r²SCAN run on tetragonal TiNbN2 (P4/mmm, tetragonal), single scandium impurity atom (remark: it replaces Nb; with a chemical potential of -1.65 eV for the replaced atom) finished: E_sol relative to the pure solute element = -4.04 eV
r²SCAN run on alpha-diplatinum silicide, dilute B atom occupying a Si lattice site (remark: with a chemical potential of -1.88 eV for the replaced atom) finished: E_sol relative to the pure solute element = 0.01 eV
r²SCAN run on WC-type molybdenum mononitride, single chromium impurity atom (remark: it replaces Mo; with a chemical potential of 0.0 eV for the replaced atom) finished: E_sol relative to the pure solute element = -0.56 eV
r²SCAN run on body-centered cubic molybdenum, single ruthenium impurity atom (remark: it replaces Mo) finished: E_sol relative to the pure solute element = 0.65 eV, dissolution energy at saturation = 0.72 eV, misfit volume ΔV = -1.9 Å³ per solute atom, binding energy Eb of the most strongly bound adjacent solute–vacancy pair = 0.42 eV
r²SCAN run on Eu2Mn5Al12 (R-3m), dilute Si solute (remark: it replaces Mn; with a chemical potential of -0.49 eV for the replaced atom) finished: E_sol relative to the pure solute element = -0.08 eV
r²SCAN run on tetragonal Mg2Pt (I4/mcm, tetragonal), single arsenic impurity atom (remark: it replaces Pt; with a chemical potential of -1.69 eV for the replaced atom) finished: E_sol relative to the pure solute element = 0.02 eV
r²SCAN run on cubic ordered W0.875Mo0.125 (Im-3m, cubic), single rhodium impurity atom (remark: it replaces Mo; with a chemical potential of -0.02 eV for the replaced atom) finished: E_sol relative to the pure solute element = 0.93 eV
r²SCAN run on orthorhombic platinum silicide, single bismuth impurity atom (remark: it replaces Si; with a chemical potential of -0.44 eV for the replaced atom) finished: E_sol relative to the pure solute element = 2.18 eV
r²SCAN run on tetragonal Zr3Te (I-4, tetragonal), single manganese impurity atom (remark: it replaces Te; with a chemical potential of -2.31 eV for the replaced atom) finished: E_sol relative to the pure solute element = 0.05 eV
r²SCAN run on hexagonal GaTi3N2 (P63/mmc, hexagonal), dilute B atom occupying a N lattice site (remark: with a chemical potential of -3.37 eV for the replaced atom) finished: E_sol relative to the pure solute element = -0.88 eV
r²SCAN run on L21 Co2FeAl, single scandium impurity atom (remark: it replaces Fe; with a chemical potential of -0.5 eV for the replaced atom) finished: E_sol relative to the pure solute element = -0.18 eV
r²SCAN run on delta-tantalum mononitride, single aluminum impurity atom (remark: it replaces Ta; with a chemical potential of -0.6 eV for the replaced atom) finished: E_sol relative to the pure solute element = -1.84 eV